DFT results

| Formula | Space group | Case | Method | Result |
|---|---|---|---|---|
| hafnium platinum nitride (Hf3PtN) | Cmcm, orthorhombic | (011) facet | r²SCAN | work function φ 3.73 eV |
| (211)-oriented fluorite-type SrCl2 surface | - | - | r²SCAN | surface energy 0.35 J m-2 |
| Ga3BN4 | Pmn21 | - | r²SCAN | net magnetization 0.00 μB per atom |
| CBr3F | Pnma | (201) surface | r2SCAN+rVV10 | surface energy 0.10 J m-2 |